{"compound": "Ir", "space_group": "Fm-3m, no. 225", "system": "cleavage along a (111) plane doped with Ni at Ir sites, nickel sheet concentration 3.91/nm², equivalent to 1 in every 4 primitive planar cells, neutral supercell, split at an interlayer distance of 2.22 Å", "method": "RPBE on rescaled r2SCAN geometries", "remark": "not checked against measurements; may be of another magnetic state", "change in unrelaxed cleavage energy per Ni atom with respect to the pristine crystal [eV]": -0.01, "σ_max of the rigid traction–separation curve (estimated at the r²SCAN peak position) [GPa]": 35.9, "estimated change in peak cohesive stress (σ_max − σ_max,pure)/σ_max,pure at the r2SCAN peak-traction opening [%]": -3.7}